First-principles data

compound, space group, case, theory, remark, intrinsic resistivity at 300 K [micro-ohm cm], expt.
SrGa₃Si, "I4mm, #107", on the lattice of SrAl3Si, r2SCAN, -, 22.6, -
MgZrNi₂, "Fm3̄m, #225", -, r2SCAN, -, 17.8, -
HfZr₄MoN₆, "P3m1, #156", -, PBEsol, -, 128.8, -
Ti₂PdAl₈, "P4/mmm, #123", -, PBEsol, -, 32.0, -
V₃Mo, "Cmcm, #63", -, r2SCAN, -, 26.0, -
rammelsbergite (nickel diarsenide), -, -, r2SCAN, -, 16.2, -
WIrGe, "F4̄3m, #216", -, PBEsol, -, 35.5, -
AlB2-type VB2, P6/mmm, -, PBEsol, -, 7.4, "resistivity = 16 μΩ cm (AlB2 type, 293 K)"
NbW₅Mo₂, "I4/mmm, #139", -, r2SCAN, -, 4.6, -
Pt₃Cu, "I4/mmm, #139", -, r2SCAN, -, 24.2, -
ZrTa2MoSi2, Cm, -, PBEsol, -, 51.6, -
Pd₂Cu₃In, "P6̄2m, #189", -, r2SCAN, -, 5.8, -
TiTaWAg, "P4mm, #99", on the lattice of TiTaWRu, r2SCAN, -, 32.6, -
Mg₂Pt₄Ag₂B, "I4/mmm, #139", -, r2SCAN, -, 8.3, -
La₂GaTe, "R3̄m, #166", -, PBEsol, -, 100.1, -
ScZn₂, "P6̄2m, #189", -, PBEsol, -, 38.7, -
ZrAuAl, P63mc, on the lattice of ZrAuGa, r2SCAN, doubtful, 49.0, -
TaW₂MoP₄, "Pmm2, #25", -, r2SCAN, -, 19.4, -
Sr₃MgN, "Pm3̄m, #221", -, r2SCAN, -, 29.6, -
WNbC, P-3m1, -, r2SCAN, -, 16.5, -
LaZrAs₂, "R3̄m, #166", -, r2SCAN, -, 26.3, -
SrPd₂GeP, "I4mm, #107", -, r2SCAN, -, 27.7, -
iridium(IV) oxide (IrO₂), "P4₂/mnm, #136", -, PBEsol, -, 7.9, "resistivity = 49 μΩ cm (rutile, 300 K)"
TaNb₅N₆, "P6̄2m, #189", -, r2SCAN, -, 22.1, -
hcp elemental cadmium, "P6₃/mmc, #194", -, PBEsol, doubtful: it relaxed to a cell whose proportions differ from the given one's by over 8%, 8.3, "resistivity = 7.4 μΩ cm (hcp, polycrystal, 295 K)"
ZrTi₃C₂S₂, "P3m1, #156", -, r2SCAN, -, 18.2, -
CaYAgIn, "F4̄3m, #216", -, r2SCAN, -, 31.9, -
HfZrN₂, "R3̄m, #166", -, PBEsol, -, 12.6, -
Hf₃TiAl₂C₂, "P3m1, #156", -, PBEsol, -, 14.0, -
TiPtAl₅, "P4/mmm, #123", -, PBEsol, -, 28.5, -
Pd5Sn, R32, -, r2SCAN, -, 9.0, -
PdIn, "P6₃/mmc, #194", -, PBEsol, -, 7.8, -